Simulation summary

gas-phase reaction SeMe2 + NH3 → SeMe(NH2) + CH4 by ωB97M(2)//ωB97M-V (remark: not checked against measurements; the program warned about an electronic state; the barrier from the reactants' complex may be much higher) → Δ‡H (one step, 298 K, from separated reactants) 371.9 kJ mol⁻¹
gas-phase reaction AsH2(tBu) + H2O → AsH(tBu)(OH) + H2 by PBE0-D3(BJ) (remark: not checked against measurements; the barrier from the reactants' complex may be much higher) → Δ‡H (one step, 298 K, from separated reactants) 214.6 kJ mol⁻¹, activation entropy ΔS‡ at 298 K and 1 bar, elementary step, referenced to the isolated reactants -152 J/(mol K)
addition reaction MoO₂F₂ + SiH₄ → Mo(SiH₃O)(OH)F₂ in the gas phase by PW6B95-D3(BJ)//ωB97X-D3(BJ) (remark: not checked against measurements) → activation enthalpy at 298 K relative to the separated reactants on the singlet surface 153.6 kJ mol⁻¹
gas-phase reaction cyclo[CH2CH2CH2CHCH] → CpH + H2 by RPBE//PBE0-D3(BJ) (remark: the same calculation in ωB97M-V missed its lab check on main-group barriers) → ΔH‡(298 K), single step 214.5 kJ mol⁻¹
gas-phase reaction Si3H8 → Si(SiH3)2 + H2 by PBE0-D3(BJ) (remark: the same calculation in ωB97M-V missed its lab check; the saddle lies below the separated products) → one-step activation enthalpy at 298 K 189.7 kJ mol⁻¹, molar entropy of activation for one step at 298 K and 1 bar 5 J/(mol K)
gas-phase abstraction Ru(dmpd)2 + OH → Ru(CH3C(CH2)CHC(CH2)CH2)(dmpd) + H2O, dmpd: 2,4-dimethylpentadienyl by r²SCAN-D4//ωB97X-D3(BJ) (remark: the same calculation in ωB97M-V missed its lab check on activation energies) → Δ‡H at 298 K (doublet PES, referenced to separated reactants) -52.2 kJ mol⁻¹
the gas-phase reaction MoCpEt(CO)3 + NH3 → MoEt(NH2)(CO)3 + CpH by ωB97M-V//PBE0-D3(BJ) (remark: not checked against measurements; the saddle lies below the separated products; the barrier from the reactants' complex may be much higher) → Δ‡H (one step, 298 K, from separated reactants) 193.6 kJ mol⁻¹, GTS − ΣG(separated reactants) at 298 K and 1 bar, one step 238 kJ mol⁻¹, GTS − ΣG(separated reactants) at 500 K and 1 bar, one step 269 kJ mol⁻¹, GTS − ΣG(separated reactants) at 700 K and 1 bar, one step 299 kJ mol⁻¹
the gas-phase protolysis Ru(EtCp)(dmpd) + N2H4 → Ru(NH2NH)(dmpd) + EtCpH, EtCpH: 1-ethylcyclopentadiene, dmpd: 2,4-dimethylpentadienyl by r²SCAN-D4//ωB97X-D3(BJ) (remark: the same calculation in ωB97M-V missed its lab check on activation energies; the saddle lies below the separated products; part of the path wasn't followed, so the barrier may be higher) → activation enthalpy at 298 K relative to the separated reactants on the singlet surface 113.9 kJ mol⁻¹